Computed values

Task: estimate the scalar-relativistic ωB97M-V result for an isolated pair of neutral Li and Br atoms (lowest electronic state found, relative to the separate atoms) (remark: not checked against measurements).
Answer: interaction energy (0.35 Å apart) 638.1 eV, interaction energy (0.4 Å apart) 470.6 eV, interaction energy (0.45 Å apart) 350.9 eV, interaction energy (0.5 Å apart) 262.6 eV, interaction energy (0.6 Å apart) 150.8 eV and interaction energy (0.7 Å apart) 91.26 eV

Task: estimate the scalar-relativistic ωB97M-V result for a pair of neutral B and Cd atoms in vacuum (pair energy minus the sum of the isolated-atom energies, lowest state found) (remark: not checked against measurements).
Answer: interaction energy (0.9 Å apart) 65.45 eV, interaction energy (1 Å apart) 41.82 eV, interaction energy (1.1 Å apart) 27.44 eV, interaction energy (1.2 Å apart) 18.31 eV, interaction energy (1.3 Å apart) 12.31 eV and interaction energy (1.4 Å apart) 8.298 eV

Task: estimate the scalar-relativistic PBE0 result for a pair of neutral H and Xe atoms in vacuum (pair energy minus the sum of the isolated-atom energies, lowest state found) (remark: not checked against measurements).
Answer: interaction energy (0.05 Å apart) 10035.5 eV, interaction energy (0.07 Å apart) 6262.9 eV, interaction energy (0.1 Å apart) 3635.2 eV, interaction energy (0.125 Å apart) 2519.9 eV, interaction energy (0.15 Å apart) 1847.1 eV and interaction energy (0.2 Å apart) 1109.6 eV

Q: What does scalar-relativistic r2SCAN give for a pair of neutral Na and Sr atoms in vacuum (pair energy minus the sum of the isolated-atom energies, lowest state found) (remark: not checked against measurements)?
A: The interaction energy (3 Å apart) is 0.130 eV, the interaction energy (3.25 Å apart) is -0.144 eV and the interaction energy (3.5 Å apart) is -0.283 eV.

Task: estimate the scalar-relativistic Hartree-Fock result for a pair of neutral He and Sn atoms in vacuum (pair energy minus the sum of the isolated-atom energies, lowest state found) (remark: not checked against measurements).
Answer: interaction energy (0.8 Å apart) 57.19 eV, interaction energy (0.9 Å apart) 36.70 eV, interaction energy (1 Å apart) 23.59 eV, interaction energy (1.1 Å apart) 15.27 eV, interaction energy (1.2 Å apart) 9.989 eV and interaction energy (1.3 Å apart) 6.630 eV

Task: estimate the scalar-relativistic MP2 result for a pair of neutral B and Ir atoms in vacuum (pair energy minus the sum of the isolated-atom energies, lowest state found) (remark: not checked against measurements).
Answer: interaction energy (0.2 Å apart) 6114.0 eV, interaction energy (0.25 Å apart) 3739.5 eV, interaction energy (0.3 Å apart) 2447.8 eV, interaction energy (0.35 Å apart) 1658.3 eV, interaction energy (0.4 Å apart) 1150.2 eV and interaction energy (0.45 Å apart) 817.7 eV

Q: What does scalar-relativistic LDA give for a pair of neutral Ar and Sr atoms in vacuum (pair energy minus the sum of the isolated-atom energies, lowest state found) (remark: not checked against measurements)?
A: The interaction energy (1.2 Å apart) is 66.54 eV, the interaction energy (1.3 Å apart) is 47.02 eV, the interaction energy (1.4 Å apart) is 33.26 eV, the interaction energy (1.5 Å apart) is 23.63 eV, the interaction energy (1.6 Å apart) is 16.76 eV and the interaction energy (1.8 Å apart) is 8.294 eV.

Task: estimate the scalar-relativistic MP2 result for an isolated pair of neutral Br and Cd atoms (lowest electronic state found, relative to the separate atoms) (remark: not checked against measurements).
Answer: interaction energy (1.6 Å apart) 13.15 eV, interaction energy (1.8 Å apart) 4.363 eV, interaction energy (2 Å apart) 0.487 eV, interaction energy (2.2 Å apart) -1.057 eV and interaction energy (2.4 Å apart) -1.494 eV

Task: estimate the scalar-relativistic CCSD(T) result for a pair of neutral Te and Hf atoms in vacuum (pair energy minus the sum of the isolated-atom energies, lowest state found) (remark: not checked against measurements; lacks spin-orbit coupling, which matters here).
Answer: interaction energy (1.8 Å apart) 8.477 eV, interaction energy (2 Å apart) 0.506 eV, interaction energy (2.2 Å apart) -3.050 eV and interaction energy (2.4 Å apart) -4.301 eV

Q: What does scalar-relativistic PBE0 give for a pair of neutral He and Nb atoms in vacuum (pair energy minus the sum of the isolated-atom energies, lowest state found) (remark: not checked against measurements)?
A: The interaction energy (0.07 Å apart) is 9746.3 eV, the interaction energy (0.1 Å apart) is 5695.5 eV, the interaction energy (0.125 Å apart) is 3945.8 eV, the interaction energy (0.15 Å apart) is 2859.1 eV, the interaction energy (0.2 Å apart) is 1661.6 eV and the interaction energy (0.25 Å apart) is 1073.9 eV.

Task: estimate the scalar-relativistic MP2 result for a pair of neutral S and Zn atoms in vacuum (pair energy minus the sum of the isolated-atom energies, lowest state found) (remark: not checked against measurements).
Answer: interaction energy (0.5 Å apart) 933.2 eV, interaction energy (0.6 Å apart) 521.2 eV, interaction energy (0.7 Å apart) 288.0 eV, interaction energy (0.8 Å apart) 166.1 eV, interaction energy (0.9 Å apart) 100.5 eV and interaction energy (1 Å apart) 63.05 eV

Task: estimate the scalar-relativistic r2SCAN result for a pair of neutral Ne and Sb atoms in vacuum (pair energy minus the sum of the isolated-atom energies, lowest state found) (remark: not checked against measurements).
Answer: interaction energy (0.5 Å apart) 1000.5 eV, interaction energy (0.6 Å apart) 569.2 eV, interaction energy (0.7 Å apart) 347.2 eV, interaction energy (0.8 Å apart) 222.9 eV, interaction energy (0.9 Å apart) 143.5 eV and interaction energy (1 Å apart) 89.97 eV

Q: What does scalar-relativistic CCSD(T) give for a pair of neutral Te and Re atoms in vacuum (pair energy minus the sum of the isolated-atom energies, lowest state found) (remark: not checked against measurements)?
A: The interaction energy (0.4 Å apart) is 8446.8 eV.

Task: estimate the scalar-relativistic PBE0 result for an isolated pair of neutral Pd and Ba atoms (lowest electronic state found, relative to the separate atoms) (remark: not checked against measurements).
Answer: interaction energy (0.8 Å apart) 696.6 eV, interaction energy (0.9 Å apart) 438.1 eV, interaction energy (1 Å apart) 271.9 eV, interaction energy (1.1 Å apart) 168.5 eV, interaction energy (1.2 Å apart) 104.8 eV and interaction energy (1.3 Å apart) 65.37 eV

Task: estimate the scalar-relativistic CCSD(T) result for an isolated pair of neutral Cr and Ba atoms (lowest electronic state found, relative to the separate atoms) (remark: not checked against measurements; less sure, as one determinant describes the pair poorly).
Answer: interaction energy (1.8 Å apart) 6.261 eV

Task: estimate the scalar-relativistic MP2 result for a pair of neutral As and Hf atoms in vacuum (pair energy minus the sum of the isolated-atom energies, lowest state found) (remark: not checked against measurements; lacks spin-orbit coupling, which matters here; less sure, as one determinant describes the pair poorly).
Answer: interaction energy (1.3 Å apart) 46.88 eV and interaction energy (2.2 Å apart) -3.156 eV